Calculations on Pb2BiSbO6 (space group R-3) with DFT-r2SCAN yield a net magnetization of 0.00 μ_B/atom.
Calculations on sodium hydrosulfide (space group P3_112) with DFT-r2SCAN yield a net magnetization of 0.00 μ_B/atom.
With r2SCAN+rVV10, we obtain for CdRuBr6 (space group P312) a net magnetization of 0.00 μ_B/atom.
Calculations on Hf5CuSn3 (space group P63/mcm) with DFT-r2SCAN yield a net magnetization of 0.00 μ_B/atom.
With r2SCAN+rVV10, we obtain for Li2CuSb (space group P63/mmc) a net magnetization of 0.00 μ_B/atom.
Calculations on La2EuRh2Te2 (space group R-3m) with DFT-PBE yield a net magnetization of 0.99 μ_B/atom.
Calculations on Sr2Sb2O2S3 (space group P-1) with DFT-r2SCAN yield a net magnetization of 0.00 μ_B/atom.
With DFT-r2SCAN, we obtain for RuSbAs (space group Pmn2_1) a net magnetization of 0.00 μ_B/atom.
With DFT-r2SCAN, we obtain for CsCaCo4As4 (space group P4/mmm) a net magnetization of 0.00 μ_B/atom.
With r2SCAN+rVV10, we obtain for Pb5Ti2O9 (space group Imm2) a net magnetization of 0.00 μ_B/atom.
Calculations on Mn3Cr2Se6 (space group P-3m1) with r2SCAN+rVV10 (remark: the magnetic order is undecided) yield a net magnetization of 1.00 μ_B/atom.
With DFT-r2SCAN, we obtain for Nb3C2 (space group P-3m1) a net magnetization of 0.00 μ_B/atom.
With r2SCAN+rVV10, we obtain for Rb4CdCl6 (space group R-3c) a net magnetization of 0.00 μ_B/atom.
Calculations on LaNi3B2 (space group P6/mmm) with DFT-r2SCAN (remark: the magnetic order is undecided) yield a net magnetization of 0.07 μ_B/atom.
With DFT-PBE, we obtain for Heusler Pd2TiAl a net magnetization of 0.00 μ_B/atom.
Calculations on BaVS3 (space group Fdd2) with DFT-r2SCAN yield a net magnetization of 0.00 μ_B/atom.
Calculations on KBeAs (space group P63/mmc) with r2SCAN+rVV10 yield a net magnetization of 0.00 μ_B/atom.
Calculations on nickel monophosphide (space group Fm-3m) with DFT-PBE yield a net magnetization of 0.00 μ_B/atom.
Calculations on LiSrCaFeN2 (space group P42/m) with DFT-r2SCAN yield a net magnetization of 0.00 μ_B/atom.
Calculations on SrNi4O8 (space group R-3m) with r2SCAN+U yield a net magnetization of 0.00 μ_B/atom.
With DFT-r2SCAN, we obtain for NaZnAlAs2 (space group P3m1) a net magnetization of 0.00 μ_B/atom.
With r2SCAN+rVV10, we obtain for CsTlY2Te4 (space group P6_3/mmc) a net magnetization of 0.00 μ_B/atom.
Calculations on PbYCl5 (space group C2/c) with r2SCAN+rVV10 yield a net magnetization of 0.00 μ_B/atom.
With DFT-PBE, we obtain for Mo4BeB3 (space group I4/mcm) a net magnetization of 0.00 μ_B/atom.